Simulation summary

| formula | symmetry | system | observed | method | remark | result |
|---|---|---|---|---|---|---|
| TlTe | I4/mcm | - | TlTe (tetragonal, I4/mcm): density 8.42 g/cm³ | r2SCAN meta-GGA | - | density ρ 8.017 g cm⁻³; nearest-neighbor distance averaged over all atoms 3.096 Å; cell parameter a 8.629 Å; c lattice constant 7.387 Å; average Te-site bond length (2 nearest neighbors) 2.910 Å |
| Sc2PtGa | P4/mmm | keeping the Sc2CoGa lattice | - | MACE-MPA-0 (machine-learned potential) | - | modulus of rigidity (Hill average) 42.10 GPa; Young's modulus (Voigt–Reuss–Hill average) 115.4 GPa; C11 172.1 GPa; C12 144.7 GPa; C13 133.7 GPa; C33 169.1 GPa |
| Li2AgAsI6 | R-3 | - | - | DFT (PBEsol) | - | frequency of the lowest Γ-point optical mode (negative values denote imaginary frequencies) 42.78 1/cm |
| Co2Ge | Pnma | - | - | DFT (PBEsol) | - | D(E) averaged from about 0.4 eV below to about 0.4 eV above EF 1.077 states/eV per atom; near-EF spin polarization -23.22 %; maximum spin magnetic moment on a single atom 0.645 μB |
| Sc2Rh4ZnAl | R-3m | - | - | PET-OMat-S (machine-learned potential) | - | atomic volume 15.2 Å3/atom |
| Ti6ZnSn | P4/mmm | - | - | DFT-LDA | - | calculated electronic band gap 0.00 eV |
| TaInF3 | Pm-3m | - | - | r2SCAN+rVV10 | doubtful: a missing or small moment may come from starting with too little spin, or none | D(E) averaged from about 0.4 eV below to about 0.4 eV above EF 1.073 states/eV per atom |
| Sr2CdH6 | I4/mmm | keeping the Ba2CdH6 lattice | - | WC | - | calculated electronic band gap 0.79 eV |